LAK on r²SCAN geometries predicts that the threading edge dislocation (TED) in InN (space group P6$_{3}$mc) (slip vector 1/3⟨11-20⟩, slip plane (1$\bar{1}$00), line sense [0001], minimum-energy core found, supercell with a ±b pair spaced 19 Å apart) (remark: not checked against measurements; a filled level lies in the conduction band, which a lone core would probably empty) has a total dislocation energy per unit length, core plus elastic of 1.674 eV/Å.

dielectric-dependent r²SCAN hybrid on r²SCAN geometries predicts that the c-type threading dislocation in ZnO (space group P6$_{3}$mc) (b = [0001], line direction [0001], lowest-energy core found, dislocation dipole with 19 Å core separation) (remark: not checked against measurements; the double 6 ring is named only for its starting structure) has a total dislocation energy per unit length, core plus elastic of 1.859 eV/Å.

LAK on r²SCAN geometries predicts that the undissociated screw dislocation in InAs (space group F$\bar{4}$3m) (slip vector 1/2⟨110⟩, dislocation line ∥ ⟨110⟩, minimum-energy core of those found, 21 Å between the two cores of the dipole) (remark: not checked against measurements; a split core, whose energy depends on the cell; the lowest core is split in two, so its energy depends on the cell) has a total dislocation energy per unit length, core plus elastic of 0.635 eV/Å.